| formula | symmetry | system | functional | lowest optical-branch frequency at the BZ center (negative for an imaginary mode) [cm⁻¹] |
|---|---|---|---|---|
| cubic Hg2SrCd | No. 225 | - | PET-OMAD-S (machine-learned potential) | 60.07 |
| trigonal InScN2 | No. 156 | - | SevenNet-0 (machine-learned potential) | 113.1 |
| cubic In4AsN3 | No. 215 | +1.5% uniaxial strain along [111] | PBE | 82.27 |
| hexagonal GaInSe2 | No. 186 | - | PBE+D3 | -61.26 |
| monoclinic Al4As3Sb | No. 8 | - | PBEsol | 57.35 |
| monoclinic ScLiN2I2 | No. 14 | - | PET-MAD-S 1.6 (machine-learned potential) | -114.3 |
| 4H-ZnS | P63mc | -2.25% biaxial strain in the (0001) plane | Stillinger-Weber (force field) | 57.76 |
| trigonal AlTaHfC | No. 164 | - | PET-MAD-S 1.6 (machine-learned potential) | 61.64 |